DFT results

ordered Mo0.5W0.5C (space group P-6m2), constrained to the NbMoC2 lattice
functional: WC
DOS within ~0.2 eV of EF: 0.207 states/eV per atom
avg. Fermi velocity vF: 4.809 10⁵ m/s

BaRuO4 (space group I41/a)
functional: MS1
remark: not the ground state
total magnetic moment per atom: 0.33 μ_B/atom

CdPb2SnS4 (space group C2/m)
functional: r²SCAN
bulk modulus B0: 60 GPa

Pd2Ni (space group I4/mmm), (110)-layered antiferromagnetic order
functional: HSE03
remark: doubtful: the run may have ended in a false, metastable or unconverged electronic or spin state
DOS within ~0.4 eV of EF: 0.438 states/eV per atom
maximum spin magnetic moment on a single atom: 1.361 μ_B

Y4LuP5 (space group I4/m), (001) biaxial strain, ε = +3%
functional: PBEsol
atomic volume: 22.8 Å³ per atom

Mo3SSe5 (space group Cm), (001) biaxial strain, ε = -1.5%
functional: r²SCAN+D3(BJ)
longest center-to-vertex distance in the Mo coordination polyhedron: 2.536 Å
strain perpendicular to the (001) plane: 0.486 %

HfZrV2Se8 (space group P2/m)
functional: rev-vdW-DF2
atomic volume: 22.3 Å³ per atom

S (elemental sulfur) (space group C2/c), [010]–[001] shear strain: +4.5%
functional: HSE06+D3
calculated smallest direct gap: 3.153 eV
hole effective mass (harmonic mean over directions): 0.600 m₀
energy relative to the unstrained structure: 0.887 meV per atom
shear stress component: 0.232 GPa

LiNbCoAl (space group F-43m), -2.4% uniaxial strain along [110]
functional: SG4
atomic volume: 12.6 Å³ per atom

Fe3Sn (space group P6_3/mmc), under uniaxial strain of +0.5% in the [1-100] direction
functional: HSE06
calculated E_gap: 0.00 eV

BeHgCuS3 (space group Imm2)
functional: HSE06
DOS within ~0.2 eV of EF: 0.216 states/eV per atom

C2H8ZnN2O4Te2 (space group P2_1/c), at 8 GPa
functional: HSE06
calculated smallest direct gap: 2.887 eV

Fe2Pt5Ni2Si (space group P4/mmm)
functional: PBEsol
maximum spin magnetic moment on a single atom: 0.562 μ_B

Pb3Zn3S2Se4 (space group Cm)
functional: PBEsol
atomic volume: 27.8 Å³ per atom

Sr2Au3Ag4 (space group Fmmm)
functional: SCAN+rVV10
DOS within ~0.2 eV of EF: 0.327 states/eV per atom

UGa2 (space group P6/mmm)
functional: r²SCAN
remark: doubtful: the cell's symmetry or starting geometry may have kept it from a lower structure
total magnetic moment per atom: 0.94 μ_B/atom
measured: saturation moment per atom 0.903 μB (hexagonal, single crystal, 4.2 K, easy direction)

Li2AlGaSe4 (space group I-4)
functional: r²SCAN
calculated smallest direct gap: 3.155 eV

Ba3Mg6Pt3Ag2Au (space group Fmm2), (010) biaxial strain, ε = -3%
functional: r²SCAN+SOC
remark: doubtful: the average over energy may be far from the value at the Fermi level itself, and can even change the other way
DOS within ~0.4 eV of EF: 0.425 states/eV per atom

ordered Ti0.5Zr0.5N (space group C2/m)
functional: PBEsol
atomic volume: 10.6 Å³ per atom

RaCrS2 (space group P4/nmm)
functional: HISS
maximum spin magnetic moment on a single atom: 3.488 μ_B

In3Al2P4As (space group R3m)
functional: r²SCAN
atomic volume: 24.0 Å³ per atom

TiSn3S6Se2 (space group C2)
functional: r²SCAN
hole effective mass (harmonic mean over directions): 0.606 m₀

Ba2FePtN (space group P4/mmm), at 4 GPa
functional: r²SCAN+rVV10
atomic volume: 22.1 Å³ per atom

PdNi6Ge4 (space group P3m1)
functional: r²SCAN
DOS within ~0.4 eV of EF: 0.544 states/eV per atom

Li3Zn (space group Fm-3m)
functional: PBEsol
D_calc: 2.256 g/cm^3
mean NN distance: 2.741 Å
lattice parameter along the a axis: 6.331 Å
⟨dNN⟩ (Zn site, 8-fold coordination): 2.741 Å

SnCd4SeTe4 (space group I4/mmm), constrained to the SnGe4SeTe4 lattice
functional: PBEsol
calculated E_gap: 0.00 eV

MoAs2 (molybdenum diarsenide) (space group C2/m)
functional: SCAN+rVV10
calculated E_gap: 0.00 eV
measured: band gap 0 eV (a metal, no gap)

LaNbB4 (space group P6/mmm)
functional: RPA@r²SCAN
remark: doubtful: it includes the strain energy of another functional's geometry
enthalpy of formation: -0.58 eV atom⁻¹

Ag4In4S6TeSe (space group P1), on the lattice of Ag4Tl4S6TeSe
functional: PBEsol
remark: doubtful: the gap is so narrow that the bands may be crossed or inverted
calculated E_gap: 0.12 eV

LaAl2Si2 (space group P-3m1)
functional: HSE06
DOS within ~0.2 eV of EF: 0.319 states/eV per atom

BaSrAg2AsSb (space group Imm2)
functional: LDA
calculated E_gap: 0.00 eV

K2PdH6 (space group Fm-3m)
functional: WC
atomic volume: 14.7 Å³ per atom